First-principles data

Crystal  Case  Method  Remark  Result
(2×1)-reconstructed silicon (100) surface with one fluorine atom bonded to each dimer atom  one impact of a neutral 50 eV Ar atom, impinging along the normal, aimed 0.1 Å from the highest Si, with the line 0.59 Å from an F atom 1.5 Å over the top and 0.10 Å from an Si atom in the top level, surface at 0 K  r2SCAN molecular dynamics  not checked against measurements; one trajectory, not a mean  number of bonds of the slab remaining broken among retained atoms, after relaxation 1; bond formation count in the slab between the remaining atoms, after relaxing 1
bare MgO(100)  one impact of a neutral 35 eV Ar atom, incident along the normal, aimed at a point 0.1 Å from the highest atom, which is O, on a line that passes 0.09 Å from O at the top and 0.10 Å from Mg 2.1 Å below the top, slab at 0 K  r2SCAN molecular dynamics  not checked against measurements; one trajectory, not a mean  number of substrate bonds left broken 0.00